## gas-phase reaction Cu(hfac)2 → Cu(hfac) + hfac, hfac: hexafluoroacetylacetonato
a collision-limit estimate on r2SCAN-D4//PBE0-D3(BJ) results
remark: not checked against measurements
maximum possible log10 k∞ at 200 °C, k∞ in s⁻¹: -17.0
maximum possible log10 k∞ at 300 °C, k∞ in s⁻¹: -10.3
maximum possible log10 k∞ at 400 °C, k∞ in s⁻¹: -5.5